First-principles data

| formula | symmetry | system | functional | unit-cell parameter a [Å] | unit-cell edge length c [Å] | mean distance between the dopant and its 4 nearest neighbours [Å] | lattice volume change on a per-atom basis [%] |
|---|---|---|---|---|---|---|---|
| InAlPSb | R3m, rhombohedral | substitutional Se impurity at the P site, 1 in every 7 substituted | DFT (PBEsol) | 4.261 | 20.99 | 2.715 | 1.867 |